Computed values

CeSi3N5 in #19 | HSE | calculated E_gap 4.3 eV
CuAgAuZn in #216 | r²SCAN | calculated E_gap 0.0 eV
C10H8BiCl3N2 in P-1 | HSE | calculated E_gap 3.5 eV
ordered Ba0.5Sr0.5Ga2O4 in #44 | HSE | calculated E_gap 4.9 eV
Li6CuB4O10 in #2 | r2SCAN+U | calculated E_gap 2.6 eV
Y8Ru3Au2 in #65 | r²SCAN | calculated E_gap 0.0 eV
Cs3Sb2Br3Cl6 in #164 | r2SCAN+rVV10 | calculated E_gap 2.2 eV
Hf2ON2 in P1 | r²SCAN | calculated E_gap 2.3 eV
CaW2Si2C in #123 | r²SCAN | calculated E_gap 0.0 eV
Ni3Pd5 in #123 | HSE | calculated E_gap 0.0 eV
Sc2CF2 in #164 | HSE | calculated E_gap 1.9 eV
C4H8CdF4MoN2O4 in #154 | HSE | calculated E_gap 4.4 eV
CoNi6Rh2 in #12 | r²SCAN | calculated E_gap 0.0 eV
CaLa2Se4 in #227 | r2SCAN+rVV10 | calculated E_gap 2.6 eV
ordered Sr0.5Ca0.5MgF4 in #82 | r²SCAN | calculated E_gap 7.8 eV
Sc2BrCl2 in #12 | HSE | calculated E_gap 1.1 eV